| formula | system | method | remark | energy of the transition state relative to the neutral site alone and a free H atom [eV] |
|---|---|---|---|---|
| an O vacancy near the interface of monoclinic HfO2(001) on amorphous SiO2 | 2.2 Å into the amorphous SiO2 from interface 1, total charge 0, reaction: among the atoms of Si-Si + a free H atom, a step that breaks Si-Si and Si-O and forms Si-H | HISS | one path at one site in one model; a more direct path may be much lower; not checked against measurements | 0.10 |